Calculated properties

r2SCAN meta-GGA gives monoclinic NbSn$_6$OF$_{15}$ (Cc) a computed band gap E$_g$ of 3.13 eV. r2SCAN meta-GGA predicts that hexagonal HfAsH (P$\bar{6}$m2) has a computed band gap E$_g$ of 0.09 eV. r2SCAN meta-GGA predicts that Y4Pd3Cu (Pmm2) has a computed band gap E$_g$ of 0.00 eV. HSE06 hybrid DFT gives monoclinic NbCa$_3$O$_6$ (P2$_1$/c) a computed band gap E$_g$ of 0.16 eV. r2SCAN meta-GGA gives orthorhombic PtRh$_{14}$Co (Amm2) a computed band gap E$_g$ of 0.00 eV. HSE06 hybrid DFT predicts that orthorhombic VSr$_3$N$_3$ (Cmcm) has a computed band gap E$_g$ of 1.82 eV. HSE06 hybrid DFT gives monoclinic AlFeSb$_6$ (C2/m) a computed band gap E$_g$ of 0.00 eV. r2SCAN meta-GGA gives tetragonal Co$_4$YB$_4$ (P4$_2$/n) a computed band gap E$_g$ of 0.00 eV. HSE06 hybrid DFT predicts that rhombohedral CaBaPCl (R3m) has a computed band gap E$_g$ of 2.00 eV. HSE06 hybrid DFT gives rhombohedral ZnCrTiP$_3$O$_{12}$ (R3c) a computed band gap E$_g$ of 3.80 eV. HSE06 hybrid DFT predicts that tetragonal Th$_2$N$_2$Te (I4/mmm) has a computed band gap E$_g$ of 2.35 eV. HSE06 hybrid DFT predicts that ZnVSF5 (P-1) has a computed band gap E$_g$ of 1.76 eV.